First-principles data

r2SCAN and HSE06 run on monoclinic NH₄GdP₄O₁₂ in C2/c finished: strongest IR peak position = 997 cm^-1, maximum IR mode intensity = 2666 km/mol, total IR intensity = 17681 km/mol, highest LO frequency of the IR-active modes = 3381 cm^-1
DFT (r2SCAN) run on NdNbO4 in C2/c finished: strongest IR peak position = 603 cm^-1, maximum IR mode intensity = 1647 km/mol, total IR intensity = 6504 km/mol, highest LO frequency of the IR-active modes = 837 cm^-1
DFT (r2SCAN) run on orthorhombic AgZnPS₄ in Pna2₁ finished: strongest IR peak position = 514 cm^-1, maximum IR mode intensity = 467 km/mol, total IR intensity = 2123 km/mol, highest LO frequency of the IR-active modes = 572 cm^-1
DFT (r2SCAN) run on rhombohedral Cu₄SnP₁₀ in R3m finished: strongest IR peak position = 376 cm^-1, maximum IR mode intensity = 154 km/mol, total IR intensity = 525 km/mol, highest LO frequency of the IR-active modes = 494 cm^-1
DFT (r2SCAN) run on trigonal La₃PtGa₅O₁₄ in P321 finished: strongest IR peak position = 655 cm^-1, maximum IR mode intensity = 1864 km/mol, total IR intensity = 15237 km/mol, highest LO frequency of the IR-active modes = 759 cm^-1
DFT (r2SCAN) run on tetragonal AgMgAsO₄ in I4̄ finished: strongest IR peak position = 839 cm^-1, maximum IR mode intensity = 950 km/mol, total IR intensity = 3131 km/mol, highest LO frequency of the IR-active modes = 892 cm^-1
DFT (r2SCAN) run on orthorhombic La₂TeO₆ in P2₁2₁2₁ finished: strongest IR peak position = 433 cm^-1, maximum IR mode intensity = 737 km/mol, total IR intensity = 7342 km/mol, highest LO frequency of the IR-active modes = 726 cm^-1
DFT (r2SCAN) run on Pd(SeO3)2 in P21/c finished: strongest IR peak position = 646 cm^-1, maximum IR mode intensity = 1757 km/mol, total IR intensity = 7193 km/mol, highest LO frequency of the IR-active modes = 794 cm^-1
DFT (r2SCAN) run on β-Mg₂V₂O₇ finished: strongest IR peak position = 680 cm^-1, maximum IR mode intensity = 2199 km/mol, total IR intensity = 10516 km/mol, highest LO frequency of the IR-active modes = 1052 cm^-1
r2SCAN+rVV10 and r2SCAN run on BaAl2Te2Se2 in Cccm finished: strongest IR peak position = 302 cm^-1, maximum IR mode intensity = 511 km/mol, total IR intensity = 1925 km/mol, highest LO frequency of the IR-active modes = 381 cm^-1
r2SCAN and HSE06 run on tetragonal Cs₄K₂CuSi₂O₈ in P4₂/mnm finished: strongest IR peak position = 890 cm^-1, maximum IR mode intensity = 1808 km/mol, total IR intensity = 7053 km/mol, highest LO frequency of the IR-active modes = 956 cm^-1
r2SCAN+rVV10 and r2SCAN run on tetragonal AgCd₂InS₄ in I4̄2m finished: strongest IR peak position = 235 cm^-1, maximum IR mode intensity = 738 km/mol, total IR intensity = 2142 km/mol, highest LO frequency of the IR-active modes = 337 cm^-1
DFT (r2SCAN) run on trigonal CaBe₂P₂ in P3̄m1 finished: strongest IR peak position = 465 cm^-1, maximum IR mode intensity = 1773 km/mol, total IR intensity = 3286 km/mol, highest LO frequency of the IR-active modes = 569 cm^-1
r2SCAN+U and HSE06 run on SrFeBP2O8(OH)2 in C2/c finished: strongest IR peak position = 3187 cm^-1, maximum IR mode intensity = 2929 km/mol, total IR intensity = 16922 km/mol, highest LO frequency of the IR-active modes = 3233 cm^-1
DFT (r2SCAN) run on tetragonal HoBi₂O₄Cl in P4/mmm finished: strongest IR peak position = 277 cm^-1, maximum IR mode intensity = 4083 km/mol, total IR intensity = 6726 km/mol, highest LO frequency of the IR-active modes = 555 cm^-1
r2SCAN+rVV10 and r2SCAN run on rhombohedral TlDySe₂ in R3̄m finished: strongest IR peak position = 126 cm^-1, maximum IR mode intensity = 655 km/mol, total IR intensity = 994 km/mol, highest LO frequency of the IR-active modes = 200 cm^-1
DFT (r2SCAN) run on monoclinic Sr₃Ga₂P₄ in C2/c finished: strongest IR peak position = 255 cm^-1, maximum IR mode intensity = 1093 km/mol, total IR intensity = 4596 km/mol, highest LO frequency of the IR-active modes = 358 cm^-1
DFT (r2SCAN) run on rhombohedral Ba₂SrWO₆ in R3̄ finished: strongest IR peak position = 556 cm^-1, maximum IR mode intensity = 2842 km/mol, total IR intensity = 10340 km/mol, highest LO frequency of the IR-active modes = 698 cm^-1
r2SCAN+rVV10 and r2SCAN run on layered double perovskite Cs₄CdSb₂Cl₁₂ finished: strongest IR peak position = 212 cm^-1, maximum IR mode intensity = 1690 km/mol, total IR intensity = 3742 km/mol, highest LO frequency of the IR-active modes = 302 cm^-1
DFT (r2SCAN) run on Ag2BiO3 in Pnn2 finished: strongest IR peak position = 269 cm^-1, maximum IR mode intensity = 1062 km/mol, total IR intensity = 4028 km/mol, highest LO frequency of the IR-active modes = 516 cm^-1
DFT (r2SCAN) run on orthorhombic PbSO₄ in Pnma finished: strongest IR peak position = 1003 cm^-1, maximum IR mode intensity = 1092 km/mol, total IR intensity = 4546 km/mol, highest LO frequency of the IR-active modes = 1247 cm^-1
DFT (r2SCAN) run on Ca2YBiO6 in R3 finished: strongest IR peak position = 337 cm^-1, maximum IR mode intensity = 2483 km/mol, total IR intensity = 7868 km/mol, highest LO frequency of the IR-active modes = 649 cm^-1
DFT (r2SCAN) run on gamma-Ba₄Ta₂O₉ in P6₃/m finished: strongest IR peak position = 625 cm^-1, maximum IR mode intensity = 4211 km/mol, total IR intensity = 12298 km/mol, highest LO frequency of the IR-active modes = 786 cm^-1
r2SCAN+U and HSE06 run on monoclinic CaMnF₅ in C2/c finished: strongest IR peak position = 602 cm^-1, maximum IR mode intensity = 691 km/mol, total IR intensity = 2275 km/mol, highest LO frequency of the IR-active modes = 732 cm^-1